PbBi2HfO6 (R3); HSE06; lowest optical phonon frequency at Γ (imaginary shown as negative): 65.75 1/cm
BGa4P4Sb (R3m); PET-MAD-S 1.6 (machine-learned potential); VRH shear modulus G: 46.91 GPa; Young's modulus (Voigt–Reuss–Hill average): 117.5 GPa; C11: 134.5 GPa; C12: 45.80 GPa; C13: 43.51 GPa; C33: 182.9 GPa
V2WRu (Fm-3m), at 3 GPa; r²SCAN; volume per atom: 14 A^3/atom
K4CdP2 (R-3m), on the lattice of K4CdAs2; LDA; effective mass of electrons: 0.25 mₑ
Mg3Pd3Zn2 (Immm); GGA-PBEsol; formation energy from the elements: -0.6 eV atom⁻¹
Sr2AuGa3 (P-6m2); SevenNet-0 (machine-learned potential) (remark: without LO-TO splitting); highest phonon wavenumber at q = 0 (without LO–TO splitting): 167 1/cm
Ca2MgZnGa4Al2 (C222); GGA-PBEsol; volume per atom: 20 A^3/atom
BaCa2I6 (R-3m), on the lattice of BaPb2I6; HISS; calculated lowest direct band-gap energy E_dir: 4.977 eV
HfRhPdAg (Pmmm); TPSS (remark: doubtful: it includes the strain energy of another functional's geometry); formation energy from the elements: -0.6 eV atom⁻¹
Zr4CN3 (Pmmm); r²SCAN; cell parameter a: 3.267 Å; unit cell dimension b: 4.608 Å; lattice constant c: 6.544 Å; mass density: 7.062 g/cm³; mean nearest-neighbour distance: 2.296 Å
SrMg5Bi4 (P-3m1); r²SCAN; formation energy from the elements: -0.5 eV atom⁻¹
VO (P4/nmm); r²SCAN; lowest optical phonon frequency at Γ (imaginary shown as negative): 156.5 1/cm
ordered Ga0.4Al0.6P0.8As0.2 (Imm2); HSE06; calculated band gap: 2.2 eV
CaIr2Ge2 (I4/mmm); HSE06; density of states N(E) averaged over approximately E_F ± 0.2 eV: 0.213 states/eV per atom
InTe (Fm-3m), +3% shear strain between [001] and [110]; r²SCAN; density of states N(E) averaged over approximately E_F ± 0.2 eV: 0.479 states/eV per atom; average Fermi velocity: 9.449 10⁵ m/s; energy relative to the unstrained structure: 1.384 meV/atom; stress in shear: 0.475 GPa
Cd2Pb2SnS5 (R3m), on the lattice of Mg2Pb2SnS5; PET-OMat-S+D3(BJ) (machine-learned potential) (remark: without LO-TO splitting); highest phonon wavenumber at q = 0 (without LO–TO splitting): 274 1/cm